r²SCAN gives PrPdGa in Pnma a D(E) averaged from about 0.4 eV below to about 0.4 eV above E$_F$ of 0.853 states/eV per atom, a spin polarization near the Fermi level of 47.59 % and a maximum atom-resolved spin moment of 1.977 Bohr magnetons.

r²SCAN gives the neutral indium vacancy (site 4 of 5) in Au$_3$In$_5$Sn in P3m1 (36 atoms per supercell) an average nearest-neighbor outward relaxation at the defect site of 0.057 Å and a maximum host-atom displacement of 0.162 Å.

r²SCAN predicts that a (100) slab of CaAuCuGe$_2$ in I$\bar{4}$m2 (film thickness 6.3 Å) has a D(E) averaged from about 0.2 eV below to about 0.2 eV above E$_F$ of 0.355 states/eV per atom.

r²SCAN predicts that C substituting for N (site 3 of 4) in Ga2Al3N4P in R3m (1 in 12) has a D(E) averaged from about 0.4 eV below to about 0.4 eV above E$_F$ of 0.041 states/eV per atom.

r²SCAN predicts that neutral gallium on the lanthanum site in La$_2$GaSb$_4$ in P$\bar{4}$m2 (28-atom supercell, referenced to the pure elements) has a defect formation energy of 3.81 eV.

GGA-PBEsol predicts that BaZnGa in P$\bar{6}$m2 has a D(E) averaged from about 0.4 eV below to about 0.4 eV above E$_F$ of 0.844 states/eV per atom.

r²SCAN predicts that a film with its surfaces parallel to the (0001) planes of Mn$_3$Co (~8 Å thick, outermost Co replaced by Ru) has a D(E) averaged from about 0.2 eV below to about 0.2 eV above E$_F$ of 0.906 states/eV per atom.

optPBE-vdW gives neutral oxygen in an interstitial position in Hf$_2$GaBi$_3$ in P$\bar{4}$m2 (24-atom supercell, referenced to the pure elements) (remark: doubtful: it includes the strain energy of another functional's geometry) a defect formation energy of -3.27 eV.

DFT-LDA gives Ba$_5$Se$_2$S$_2$Te in Cm (remark: doubtful: it includes the strain energy of another functional's geometry) a formation enthalpy of -2.20 eV atom⁻¹.

HSE gives Mn$_2$ZnGa in Fm$\bar{3}$m (remark: doubtful: it includes the strain energy of another functional's geometry) a formation enthalpy of -0.07 eV atom⁻¹.

GGA-PBEsol predicts that a (100) slab of Ti$_5$Si in Cmmm (film thickness 9.8 Å) has a D(E) averaged from about 0.2 eV below to about 0.2 eV above E$_F$ of 1.418 states/eV per atom.

r²SCAN gives PdNi$_4$Cu$_3$ in P2/c a D(E) averaged from about 0.4 eV below to about 0.4 eV above E$_F$ of 0.868 states/eV per atom and a maximum atom-resolved spin moment of 0.718 Bohr magnetons.